Crystal & Space group & Case & Functional & Remark & Conduction-band effective mass [m_e] & experiment \\
\hline
monoclinic potassium hexachlorostannate & - & +0.8% (010) biaxial strain & DFT-PBEsol & - & 0.74 & - \\
Na$_{2}$H$_{3}$CO$_{4}$F & P2$_{1}$/m & -2% (010) biaxial strain & DFT-PBEsol & - & 0.59 & - \\
cubic Ba$_{2}$BiTaO$_{6}$ & Fm-3m & +3% axial strain along [111] at fixed cross-section & DFT-PBEsol & - & 0.61 & - \\
theta-alumina & - & - & DFT-PBEsol & - & 0.37 & - \\
TaRuCN & R3m & - & AM05 & doubtful: the gap is so narrow that the bands may be inverted & 0.55 & - \\
CaCd$_{2}$P$_{2}$ & P-3m1 & -1% (0001) biaxial strain & GLLB-SC & - & 0.19 & - \\
CdZn$_{2}$S$_{3}$ & P3m1 & uniaxial strain ε = -1.2% along [1-100] & revPBE+D3(BJ) & - & 0.17 & - \\
WMoO4 & P-6m2 & -1% biaxial strain in the (0001) plane & DFT-PBEsol & - & 0.65 & - \\
TaNb$_{2}$VO$_{10}$ & P-4 & - & DFT-PBEsol & doubtful & 1.05 & - \\
BiAlO$_{3}$ & R3m & - & PW91 & - & 0.32 & - \\
Ba$_{2}$ZnS$_{3}$ & Pnma & -1% (001) biaxial strain & DFT-PBE & - & 0.56 & - \\
Si$_{2}$GeN$_{4}$ & P2$_{1}$/m & -2.4% (100) biaxial strain & GFN1-xTB (tight binding) & - & 1.11 & - \\
CdZn$_{5}$S$_{3}$Se$_{3}$ & Cm & +3% (100) biaxial strain & PW91 & - & 0.13 & - \\
LiCuCl$_{2}$ & P4/mmm & - & optB88-vdW & - & 0.30 & - \\
Ga$_{3}$Al$_{3}$AsP$_{5}$ & P1 & - & DFT-PBE & doubtful & 0.19 & - \\
ScAlNb$_{2}$O$_{8}$ & Cm & - & DFT-r2SCAN & - & 1.16 & - \\
Sr2SiN2Cl2 & C2/m & - & rVV10 & - & 0.42 & - \\
Ge3SiO8 & C2/m & +2% uniaxial strain along [001] & LAK & - & 0.31 & - \\
InAl2GaSe6 & - & sheet, +2.4% biaxial strain in its plane & DFT-PBE & doubtful & 0.20 & - \\
ordered SnS$_{1.75}$Se$_{0.25}$ & Cm & -3% (100) biaxial strain & PBE+D3(BJ) & - & 0.37 & - \\
33R-SiC & R3m & - & DFT-PBEsol & - & 0.49 & SiC (6H, P63mc): electron mass = 0.61 m_e \\
GeZnO$_{2}$ & P3m1 & - & DFT (LDA) & - & 0.49 & - \\
AlBN$_{2}$ & P3m1 & external pressure of 5 GPa & DFT (LDA) & doubtful & 0.78 & - \\
ordered W$_{0.75}$Mo$_{0.25}$SSe & P3m1 & uniaxial strain ε = +1.2% along [1-100] & GFN1-xTB (tight binding) & doubtful & 0.98 & - \\
tetragonal tungsten trioxide & P4/nmm & +2.25% axial strain along [001] at fixed cross-section & DFT-PBEsol & doubtful & 0.24 & unstrained WO3 (P21/c): electron mass = 0.9 m_e (298 K, approximate value) \\
Cd$_{2}$BeSSe$_{2}$ & I-4m2 & - & DFT-PBE & - & 0.14 & - \\
Ga$_{2}$AlN$_{3}$ & Cmc2$_{1}$ & -2.4% (001) biaxial strain & DFT (LDA) & - & 0.25 & - \\
CsCdI$_{2}$Br & C2 & - & PBE+SOC & doubtful & 0.24 & - \\
SnSi2O6 & C222 & - & DFT-PBE & - & 0.61 & - \\
HfWO$_{5}$ & C2 & - & DFT-PBEsol & - & 1.97 & - \\
ordered Hf$_{0.5}$Zr$_{0.5}$Ge$_{0.5}$Si$_{0.5}$O$_{4}$ & I-4 & +1.6% (001) biaxial strain & DFT (LDA) & - & 1.59 & - \\
GeSi$_{2}$ & P3m1 & uniaxial strain ε = +1% along [0001] & GFN1-xTB (tight binding) & - & 0.32 & - \\